{"formula": "the reaction CHCCHCHCCH* + O* → CHCCHCHCC* + OH* on Mo(111)", "xc": "r2SCAN+rVV10//rev-vdW-DF2", "remark": "the same calculation in rev-vdW-DF2 missed its lab check", "E_act vs. separately adsorbed reactants [eV]": 1.28}
{"formula": "elementary step cyclo[C(CH)CHCHCHCH]* + O* -> cyclo[C(C)CHCHCHCH]* + OH* on the Ir(211) surface", "xc": "rev-vdW-DF2", "remark": "this method missed its lab check", "E_act vs. separately adsorbed reactants [eV]": 1.39}
{"formula": "the reaction Mo(OH)Cl4* + H* → MoCl4* + H2O* on Si-terminated hexagonal MoSi2(10-11)", "xc": "rev-vdW-DF2", "remark": "this method missed its lab check; the surface itself rearranges; the saddle is only one stage's, and another may be higher; DFT didn't follow the whole path", "E_act vs. separately adsorbed reactants [eV]": 1.92}
{"formula": "surface step AlH(CH3)2Cl* + ScCl2* → Al(CH3)2Cl* + ScHCl2* on the Al/Sc-terminated (111) face of Al3Sc", "xc": "optB88-vdW//rev-vdW-DF2", "remark": "the same calculation in rev-vdW-DF2 missed its lab check; the barrier may be too low, as DFT didn't follow the whole path; a lower minimum lies just before the saddle; the top lies below the separated reactants or products", "E_act vs. separately adsorbed reactants [eV]": -0.11}
{"formula": "the reaction MoO2Br2* + Si* → MoO2Br* + SiBr* on Si-terminated Mo3Si(110)", "xc": "rev-vdW-DF2", "remark": "this method missed its lab check; the saddle has no imaginary mode on a rigid slab; the barrier may be too low, as DFT didn't follow the whole path", "E_act vs. separately adsorbed reactants [eV]": 1.00}
{"formula": "reaction Rh(EtCp)(cod)* + O* → Rh(cyclo[CCH2CH2CHCHCH2CH2CH])(EtCp)* + OH* on Rh(211)", "case": "cod: 1,5-cyclooctadiene", "xc": "RPBE//rev-vdW-DF2", "remark": "the barrier may be far too high, as the path may not begin at the reactant's lowest pose", "E_act vs. separately adsorbed reactants [eV]": 1.15}
{"formula": "the reaction CH3CH(CH3)N* + O* → CH3C(CH3)N* + OH* on Cu(111)", "xc": "r2SCAN+rVV10//rev-vdW-DF2", "remark": "the same calculation in rev-vdW-DF2 missed its lab check", "E_act vs. separately adsorbed reactants [eV]": 0.98}
{"formula": "reaction Ru(tmm)(CO)3* + O* → Ru(CH2C(CH)CH2)(CO)3* + OH* on Ru(0001) precovered with 10.1 O per nm²", "case": "1.59 nm² cell, tmm: trimethylenemethane", "xc": "optB88-vdW//rev-vdW-DF2", "remark": "the same calculation in rev-vdW-DF2 missed its lab check on clean surfaces' barriers", "E_act vs. separately adsorbed reactants [eV]": 1.68}